Q: What does MACE-MPA-0 (machine-learned potential) give for B20 CoSi (P213) (+3% uniaxial strain along [111], other dimensions held)?
A: The energy relative to the unstrained cell is 12.00 meV/atom and the uniaxial stress, positive in tension is 11.37 GPa.

Task: estimate the optB88-vdW result for MgZnO2 (P4/mmm) (+1.5% uniaxial strain along [110]).
Answer: energy relative to the unstrained cell 1.393 meV/atom and uniaxial stress, positive in tension 3.240 GPa